DFT results

Crystal  Symmetry  Case  Functional  Result
V$_{2}$AlC  P6$_{3}$/mmc, #194  V_C–O complex, O in 6-fold V coordination  DFT-r2SCAN  vibrational energy ħω of O in the fixed host (lowest of three modes) 58 meV; vibrational energy ħω of O in the fixed host (middle of three modes) 60 meV; vibrational energy ħω of O in the fixed host (highest of three modes) 60 meV
Mo$_{2}$C  Pbcn, #60  O hopping between interstitial positions, highest-energy TS for 3D migration, O coordination: 4 Mo + 3 C  DFT-r2SCAN  vibrational energy ħω of O in the fixed host (lower of two modes across the path) 77 meV; vibrational energy ħω of O in the fixed host (higher of two modes across the path) 88 meV